According to HISS, a Zr5TaZn4(110) slab (P4/mmm, #123) (9.4 Å thick film) has a calculated energy gap of 0.00 eV. At the DFT-HSE06 level, a ZrCuGa(110) slab (F-43m, #216) (10.5 Å thick film) shows a density of electronic states g(E) within roughly 0.2 eV on either side of the Fermi level of 0.352 states/eV per atom. According to DFT-r2SCAN, a neutral Pd interstitial in Ba6Pt2PdAu (R3) (30-atom cell) has a maximum displacement of a host atom from its unrelaxed position of 0.178 Å. At the DFT-PBEsol level, the Cl_S defect in LaSO (Cmce, #64) (doped with 8.33% chlorine) shows an a-axis length of 13.19 Å, a unit cell dimension b of 5.885 Å, a unit-cell parameter c of 5.875 Å, an average distance from the impurity site to its closest neighbour of 2.858 Å and a volumetric strain based on volume per atom of 0.753 %.